Calculated properties

formula; space group; case; functional; remark; result
CH3OH adsorbed on Si-terminated NiSi2(111); -; -; rev-vdW-DF2; -; "adsorption zero-point energy difference, adsorbed minus free state 0.05 eV; net Bader charge of the adsorbate -0.05 e; work function shift on adsorption at 1 adsorbate per 1.15 nm² -0.88 eV; highest harmonic wavenumber of the adsorbate 3392 1/cm"
amorphous Al2O3 with 7.2 OH per nm²; -; reaction SiMe3(OMe) → SiMe3* + OMe* (SiMe3(OMe) = methoxytrimethylsilane), 1.11 nm² cell; HSE06-D3(BJ)//r²SCAN+rVV10; "r2SCAN+rVV10 missed its lab check on barriers; one patch of a glass that a learned potential made; the slab has a lower form"; "activation barrier from the adsorbed state 1.12 eV; ΔETS (vs. separated reactants) -0.05 eV"
bare cubic TaN(100), distorted; -; intact adsorbed EtOH, coverage 0.65 per nm²; r²SCAN on r²SCAN+rVV10 geometries; "the thin slab distorts; the surface is metastable, as it has a lower form"; surface work function in the presence of the adsorbate 2.77 eV
gas-phase dissociation As(vinyl)3 → As(vinyl)2 + C2H3; -; -; B2GP-PLYP-D3(BJ)//ωB97X-D3(BJ); not checked against measurements; ΔE_diss(0 K) 2.90 eV
TaHBr4 adsorbed on Al-terminated Al3Ta(110); -; -; rev-vdW-DF2; -; "net Bader charge of the adsorbate -2.08 e; work function shift on adsorption at 1 adsorbate per 1.4 nm² 0.95 eV; highest harmonic wavenumber of the adsorbate 1519 1/cm"
reaction Ta(N(CH3)2)2* → Ta(CH3NCH2)(N(CH3)2)* + H* on Si-terminated TaSi2(10-12); -; -; r²SCAN+rVV10//rev-vdW-DF2; "the same calculation in rev-vdW-DF2 missed its lab check; the barrier may be too low, as DFT didn't follow the whole path"; activation energy from the adsorbed reactant 1.26 eV
gas-phase dissociative electron attachment e⁻ + MgMe(OH) → MgMe + OH⁻; -; -; CCSD(T)//ωB97X-D3(BJ); not checked against measurements; minimum energy thermochemically required for the reaction at 0 K 3.06 eV
ZrO2 (polar orthorhombic, No. 29) doped with Al and Ta on 12.5% and 12.5% of the cation sites respectively; -; unstressed, disorder represented by a single Zr24Al4Ta4O64 quasirandom cell; r²SCAN+rVV10; not checked against measurements; "unit-cell edge length a 5.304 Å; lattice parameter b 4.975 Å; cell parameter c 5.040 Å"
a-InGaZnO4 (low density, 4.75 g/cc); -; "In atom (bonded to 6 O; 2.02 Å from the defect) at an O vacancy (charge +2; the missing O was bonded to 1 In and 3 Zn; nearest metals In at 2.0 Å, Zn at 2.0 Å, Zn at 2.3 Å, Zn at 3.1 Å and Zn at 3.2 Å)"; r2SCAN; "such values missed their lab check, which had only other elements; a learned potential made the glass"; "QCC C_Q for In-115 213 MHz; electric field gradient asymmetry parameter 0.79"
the aqueous cleavage of the Si-N bond of Si(OH)3-NH2 (a cluster model of silicon nitride) by water (helped by HF); -; 3 further explicit waters, etchant at 1 mol/L, an alternative to the lowest path found, associative path; LC-ωPBE-D3(BJ)/SMD//B3LYP-D4; "this method missed its lab check; ωB97M-V's Si-N barriers are far below those from measured etch rates"; activation free energy at 25 °C (largest rise from the reactants or any earlier minimum) 52.8 kJ/mol
dissociation of an isolated TaF5(AsH3) molecule into TaF4(AsH3) and F⁻ upon capture of a free electron; -; -; r²SCAN-D4//ωB97X-D3(BJ); not checked against measurements; minimum energy thermochemically required for the reaction at 0 K 2.98 eV
the reaction CH2CH* → CH2C* + H* on Mo(110); -; -; harmonic transition-state theory on rev-vdW-DF2; this method missed its lab check on barriers; "log10 k_fwd (s⁻¹) at 200 °C 7.1; log10 k_fwd (s⁻¹) at 300 °C 8.3; log10 k_fwd (s⁻¹) at 400 °C 9.1; log10 of the reverse reaction rate per site in s⁻¹ at unit coverages and 300 °C 5.5"
a-SiO2 slab with 4.1 surface OH per nm²; -; (benzene)(1,3-cyclohexadiene)ruthenium adsorbed, 1.45 nm² of surface per supercell; transition-state theory on HSE06-D3(BJ)//r²SCAN+rVV10; "not checked against measurements; one patch of a glass that a learned potential made; the slab has a lower form"; "Arrhenius activation energy of molecular desorption at 250 °C 1.06 eV; base-10 logarithm of the rate constant for desorption of the intact molecule in s⁻¹ at 150 °C 5.3; base-10 logarithm of the rate constant for desorption of the intact molecule in s⁻¹ at 250 °C 7.7; base-10 logarithm of the rate constant for desorption of the intact molecule in s⁻¹ at 350 °C 9.3; base-10 logarithm of the rate constant for desorption of the intact molecule in s⁻¹ at 450 °C 10.5"
gas-phase dissociative ionization e⁻ + Mo(iPrCp)2 → Mo(iPrCp)⁺ (rearranged) + iPrCp + 2 e⁻; -; -; B2GP-PLYP-D3(BJ)//ωB97X-D3(BJ); not checked against measurements; minimum energy thermochemically required for the reaction at 0 K 11.16 eV
gaseous GeH(CF3); -; name: hydrido(trifluoromethyl)germanium; ωB97M-V//ωB97X-D3(BJ); -; "Ge 4p character of the excess-electron orbital in the relaxed anion 95 %; root-mean-square radius of the excess electron's orbital at the optimized anion geometry 1.9 Å"
diamond cubic Si; Fd-3m; Zn on Si's site next to interstitial F, charge 0, spin 1/2, about Cs symmetry, nucleus: Si with 3 Si at 2.32 to 2.34 Å and 1 Zn at 2.51 Å, with the most spin; PBEsol on HSE06 geometries; -; spin-up minus spin-down electron count in the atom's Voronoi cell 0.198 electrons
gaseous SiF2(OtBu); -; name: (tert-butoxo)difluorosilicon; binary-encounter-Bethe (BEB) theory on Hartree-Fock orbitals with an ωB97M-V threshold; not checked against measurements; "peak electron-impact total ionization cross section (TICS) 15.2 Å²; electron energy at the ionization cross section maximum 88 eV"
bare (-111) surface of the monoclinic polymorph of HfO2; -; ordered monolayer of the thiol C2H6S (R-SH → RS* + H*, R = ethyl, H* on a surface anion); optB88-vdW on rev-vdW-DF2 geometries; "this kind of calculation missed its lab check; at one density or more, protons moved, so the layer isn't quite the equation's product"; grafting density σ with the lower energy per molecule (tested at 2.29 and 4.58) 2.29 molecules/nm²
purple plague (AuAl2); Fm-3m, cubic; structure optimized with r2SCAN; LAK; -; average carrier speed at the Fermi level 12.5 ×10⁵ m/s
reactant complex of the gas-phase abstraction Ru(chd)(CO)3 + Cl → Ru(cyclo[CH2CHCHCHCHCH])(CO)3 + HCl; -; "doublet; chd: 1,3-cyclohexadiene"; PBE0-D3(BJ)//ωB97X-D3(BJ); not checked against measurements; H(298 K) − ΣH(free reactants, 298 K) -140.3 kJ/mol
amorphous HfO2 layer between (001)-oriented TiN electrodes; -; "O atom (bonded to 4 Hf at 2.16 to 2.37 Å; 4.4 Å into the amorphous HfO2 from the electrode's outer plane) in a stack"; r²SCAN ΔSCF; "atoms' shifts narrowly missed their lab check; one small model of the interface; the stack has a lower, rebuilt form; the oxide's binding energies are probably too high"; binding energy of the oxygen 1s core level from the Fermi energy, calibrated using one experimental line 531.77 eV
amorphous In-Zn-O with In:Zn = 1:3; -; H on metal at interstitial H (charge -1); r2SCAN; "such values missed their lab check, which had only other elements; a learned potential made the glass; some sites include a lasting rearrangement of the glass; most sites probably have a lower form"; "average absolute value of C_Q(²H) across 16 sites 0.051 MHz; ²H quadrupole coupling e²qQ/h (C_Q), smallest magnitude among 16 sites 0.026 MHz; ²H C_Q magnitude (max. of 16 sites) 0.074 MHz; ²H C_Q magnitude std. dev. (1σ, 16 sites) 0.013 MHz"
3-atom Mo cluster on the Cu(100) surface; -; lowest-energy geometry found, no chemical reaction with the support; PBEsol; the same calculation in r2SCAN+rVV10 missed its lab check; "average adatom–adatom binding energy per atom of the cluster, isolated-adatom reference (positive = attractive) 1.88 eV; energy required to detach a single atom from the cluster onto the bare surface as an isolated adatom 2.28 eV; energy per atom above the bulk-metal reference 2.08 eV; Eb = (E_slab + n E_atom − E_cluster/slab)/n 5.04 eV"
Ga–As bond cleavage in Ga(OH)2(H2O)-AsH2 (a cluster model of GaAs) by HF in aqueous solution; -; 3 additional explicit water molecules, 1 M etchant, pathway in which the metal first binds the incoming group; ωB97M-V/C-PCM//B3LYP-D4; "this method missed its lab check; the metal has fewer neighbors than in many solids, so may react far more easily than its film; the metal may hold too few waters; ωB97M-V's barriers on metals are below measured ones"; "activation free energy at 25 °C (largest rise from the reactants or any earlier minimum) 93.5 kJ/mol; log10 of the reaction rate per bond in 1/s from the Eyring equation at 25 °C with 1 M etchant -3.6"